1. hafnium zirconium oxide HfZrO4 (Pc, #7), Y on the Hf site (Y_Hf), polar orthorhombic phase, Hf and Zr in alternate (001) planes, charge 0, spin 1/2, about C1 symmetry, nucleus: Zr with 7 O at 2.05 to 2.23 Å, 3.16 Å from the atom with the most spin: HSE (remark: a lower, rearranged state exists; the defect's images may have set the spin's place; the isotropic part is numerically unsure by about 3 MHz; the isotropic part lacks core polarization) smallest-magnitude principal value of the ⁹¹Zr hyperfine tensor 2.80 MHz, intermediate-magnitude principal value of the ⁹¹Zr hyperfine tensor 3.66 MHz, A(⁹¹Zr) principal value (largest in magnitude) 4.04 MHz
2. monoclinic ZrO2 (P2_1/c, #14), complex of Cl on the O site and interstitial O (Cl_O–O_i), charge -2, spin 1/2, on the O site with 3 Zr at a mean 2.09 Å, about C1 symmetry, nucleus: Zr with 7 O at 2.05 to 2.21 Å, 3.38 Å from the atom with the most spin: HSE (remark: hardly checked against measurements for such a metal; much of the isotropic part may be the PAW potential's error; the isotropic part is numerically unsure by about 3 MHz; the orbital term is left out, and may be large; the isotropic part lacks core polarization) smallest-magnitude principal value of the ⁹¹Zr hyperfine tensor -4.48 MHz, intermediate-magnitude principal value of the ⁹¹Zr hyperfine tensor -6.07 MHz, A(⁹¹Zr) principal value (largest in magnitude) -6.62 MHz
3. wurtzite AlN, complex of Hf on the Al site and Zr on the Al site (Hf_Al–Zr_Al), charge +1, spin 1/2, about C1 symmetry, nucleus: Zr with 4 N at 2.04 to 2.10 Å, part of the defect and with the most spin: HSE (remark: hardly checked against measurements for such a metal; much of the isotropic part may be the PAW potential's error; the isotropic part is numerically unsure by about 3 MHz; the orbital term is left out, and may be large; the isotropic part lacks core polarization) smallest-magnitude principal value of the ⁹¹Zr hyperfine tensor 3.63 MHz, intermediate-magnitude principal value of the ⁹¹Zr hyperfine tensor 20.4 MHz, A(⁹¹Zr) principal value (largest in magnitude) -69.1 MHz
4. o-HfO2 (Pca2_1, #29), complex of Zr on the Hf site and Zr on the Hf site (Zr_Hf–Zr_Hf), charge -1, spin 1/2, about C1 symmetry, nucleus: Zr with 7 O at 2.08 to 2.40 Å, part of the defect, 3.23 Å from the atom with the most spin: HSE (remark: hardly checked against measurements for such a metal; much of the isotropic part may be the PAW potential's error; the isotropic part is numerically unsure by about 3 MHz; the electron may be partly the host's own; the orbital term is left out, and may be large; the isotropic part lacks core polarization) smallest-magnitude principal value of the ⁹¹Zr hyperfine tensor 27.8 MHz, intermediate-magnitude principal value of the ⁹¹Zr hyperfine tensor 48.8 MHz, A(⁹¹Zr) principal value (largest in magnitude) 60.3 MHz